DFT results

[optB88-vdW//rev-vdW-DF2] an adlayer of CH3 on N/Ti-terminated TiN(100), 1.07 nm² cell (remark: not checked against measurements; the surface itself rearranges; a forced packing, past saturation): mean adsorption energy per adsorbate (negative if bound) (11.2 per nm²) = -1.19 eV, mean adsorption energy per adsorbate (negative if bound) (12.1 per nm²) = -0.62 eV
[optB88-vdW//rev-vdW-DF2] surface-bound C₂H₄ on the (111) facet of iridium, periodic surface cell of 1.03 square nanometres (remark: at best metastable in rev-vdW-DF2; a forced packing, past saturation): mean adsorption energy per adsorbate (negative if bound) (8.7 per nm²) = 0.60 eV
[r2SCAN+rVV10//rev-vdW-DF2] surface-bound CO on the Al-terminated (001) plane of theta-phase CuAl₂, periodic surface cell of 1.46 square nanometres (remark: not checked against measurements; the surface itself rearranges; at best metastable in rev-vdW-DF2; lies above a mixture of thinner and denser layers in rev-vdW-DF2; may be too high, as it was run without spin): mean adsorption energy per adsorbate (negative if bound) (8.2 per nm²) = -0.93 eV, mean adsorption energy per adsorbate (negative if bound) (13.7 per nm²) = -0.64 eV
[rev-vdW-DF2] an adlayer of NH3 on Si/Ti-terminated Ti5Si3(0001), 1.44 nm² cell (remark: not checked against measurements): mean adsorption energy per adsorbate (negative if bound) (6.3 per nm²) = -0.91 eV
[rev-vdW-DF2] an adlayer of C6H6 on Ru(0001), 1.02 nm² cell (remark: not checked against measurements): mean adsorption energy per adsorbate (negative if bound) (1.0 per nm²) = -2.45 eV, mean adsorption energy per adsorbate (negative if bound) (2.0 per nm²) = -2.20 eV, mean adsorption energy per adsorbate (negative if bound) (2.9 per nm²) = -1.84 eV
[rev-vdW-DF2] an adlayer of N(CH3)3 on Mo(110), 1.12 nm² cell: mean adsorption energy per adsorbate (negative if bound) (0.9 per nm²) = -1.18 eV, mean adsorption energy per adsorbate (negative if bound) (1.8 per nm²) = -1.09 eV, mean adsorption energy per adsorbate (negative if bound) (2.7 per nm²) = -0.95 eV, mean adsorption energy per adsorbate (negative if bound) (3.6 per nm²) = -0.77 eV
[RPBE//rev-vdW-DF2] surface-bound CO on the mixed Ni/Si-terminated (111) plane of NiSi, periodic surface cell of 1.16 square nanometres (remark: not checked against measurements; a forced packing, past saturation): mean adsorption energy per adsorbate (negative if bound) (11.2 per nm²) = -0.23 eV
[RPBE//rev-vdW-DF2] an adlayer of CO on Rh(111), 1.01 nm² cell (remark: the surface itself rearranges; a forced packing, past saturation): mean adsorption energy per adsorbate (negative if bound) (16.9 per nm²) = -0.32 eV
[RPBE//rev-vdW-DF2] an adlayer of iPr-dad on Co/Si-terminated CoSi2(110), 1.62 nm² cell, iPr-dad: 1,4-diisopropyl-1,4-diazabutadiene (remark: not checked against measurements; a forced packing, past saturation): mean adsorption energy per adsorbate (negative if bound) (3.1 per nm²) = 2.24 eV
[RPBE//rev-vdW-DF2] overlayer of NO on the N-terminated (101̄1) surface of ε-TaN, periodic surface cell of 1.12 square nanometres (remark: not checked against measurements): mean adsorption energy per adsorbate (negative if bound) (0.9 per nm²) = -3.59 eV, mean adsorption energy per adsorbate (negative if bound) (1.8 per nm²) = -3.60 eV, mean adsorption energy per adsorbate (negative if bound) (2.7 per nm²) = -3.45 eV, mean adsorption energy per adsorbate (negative if bound) (3.6 per nm²) = -3.33 eV, mean adsorption energy per adsorbate (negative if bound) (4.5 per nm²) = -2.85 eV
[r2SCAN+rVV10//rev-vdW-DF2] AlF adlayer on Al-terminated Al₃Ta(110), periodic surface cell of 1.4 square nanometres (remark: not checked against measurements; lies above a mixture of thinner and denser layers in rev-vdW-DF2): mean adsorption energy per adsorbate (negative if bound) (2.2 per nm²) = -2.13 eV, mean adsorption energy per adsorbate (negative if bound) (4.3 per nm²) = -2.18 eV
[RPBE//rev-vdW-DF2] surface-bound NO on the (111) facet of copper, periodic surface cell of 0.9 square nanometres (remark: lies above a mixture of thinner and denser layers in rev-vdW-DF2): mean adsorption energy per adsorbate (negative if bound) (15.5 per nm²) = -0.11 eV